Computed values

| formula | case | functional | remark | result |
|---|---|---|---|---|
| reaction HI* → H* + I* on Al/Ni-terminated NiAl(110) precovered with 10.7 O per nm² | cell cross-section 0.94 nm^2 | harmonic transition-state theory on r²SCAN+rVV10//rev-vdW-DF2 | the same calculation in rev-vdW-DF2 missed its lab check on clean surfaces' barriers; the surface itself rearranges; an adsorbed state may be short-lived; the saddle is mainly another motion than the bond's breaking | decadic logarithm of the forward rate coefficient in s⁻¹ at 200 °C 10.9; decadic logarithm of the forward rate coefficient in s⁻¹ at 300 °C 11.3; decadic logarithm of the forward rate coefficient in s⁻¹ at 400 °C 11.6 |
| AlN(0001) terminated by 75% Al-NH$_2$ and 25% Al-NH$_3$, following the surface step N-H(s) + MoOCl$_4$ → N-MoOCl$_3$(s) + HCl | H2 adsorbed, simulation cell cross-section 1.00 nm² | ωB97M-V//r²SCAN+rVV10 | not checked against measurements; the polar slab has an unscreened field; the precursor's own reaction is doubtful; the reference surface relaxed to a lower form | molecular adsorption energy (negative if bound) -0.12 eV |
| aqueous reaction HOOCCOOH + Ga(OH)2(OGa(OH)2(H2O))(H2O) → Ga(OH)2(OC(O)(C(O)(OH)))(H2O) + Ga(OH)3(H2O) | un-ionized molecules at 1 M in pure water, without explicit solvation | ωB97M-V/C-PCM//B3LYP-D4 | checked against only a few measurements | Δ$_r$G(25 °C) 20.2 kJ/mol |
| AuMe3(PMe3) adsorbed on α-cristobalite SiO2(101) with 4.9 single silanols per nm² | adsorbed without dissociation, 0.61/nm² | r²SCAN+rVV10 | - | E$_{def}$(surface) 0.16 eV; adsorbate strain energy (distortion/interaction analysis) 0.05 eV; interaction energy between the distorted adsorbate and distorted surface -1.18 eV; nonlocal vdW term of the adsorption energy -0.49 eV |
| SOF → SF + O (gas phase) | - | r²SCAN-D4//ωB97X-D3(BJ) | not checked against measurements | bond dissociation energy D_0 5.61 eV |
| Rh(CH3NC(CH3)NCH2)(CO)2 adsorbed on Rh(111) precovered with 23.5 B per nm² | cell cross-section 1.57 nm^2 | rev-vdW-DF2 | this method missed its lab check on clean surfaces; the surface itself rearranges; the layer rearranges into a lower form than its reference; an adsorbed state may be short-lived; the search may have missed a lower arrangement of the layer | ΔE$_{form}$, energy zero set by solid Rh and CH$_4$, NH$_3$, H$_2$O and H$_2$ gases 5.84 eV |
| surface reaction CH$_3$NHCH_ads → CH$_3$NHC_ads + H_ads on single-crystal Ni(111) | - | harmonic transition-state theory on optB88-vdW//rev-vdW-DF2 | the same calculation in rev-vdW-DF2 missed its lab check on barriers | decadic logarithm of the forward rate coefficient in s⁻¹ at 200 °C 12.7; decadic logarithm of the forward rate coefficient in s⁻¹ at 300 °C 13.0; decadic logarithm of the forward rate coefficient in s⁻¹ at 400 °C 13.1; 300 °C reverse rate constant per site at unit coverages, log10(k/s⁻¹) 5.3 |
| a-InGaZnO$_4$ (cooling rate 270 K/ps) | metal with a share of the trapped electrons at an O vacancy (charge 0) | r²SCAN ΔSCF | not checked against measurements; a learned potential made the glass; some sites may ionize in a larger cell; some sites aren't minima in HSE06; some sites include a lasting rearrangement of the glass | ΔE$_B$(Ga 2p) relative to the Ga average in the defect-free film (mean of 20 sites where the atom is Ga) -0.43 eV; lowest shift in Ga 2p core-electron binding energy (ΔCEBE) among 20 gallium sites, measured from the gallium mean in the defect-free film -0.90 eV; shift in Ga 2p core-electron binding energy (ΔCEBE) from the Ga average of the film without defects, maximum of 20 gallium sites 0.08 eV; Ga 2p ΔBE spread (1σ over the 20 selected sites that are Ga) 0.27 eV; mean Ga 2p core-level binding-energy shift over the 16 sites bonded to 3 O (relative to the Ga mean in the defect-free film) -0.48 eV; mean Ga 2p core-level binding-energy shift over the 4 sites bonded to 4 O (relative to the Ga mean in the defect-free film) -0.22 eV |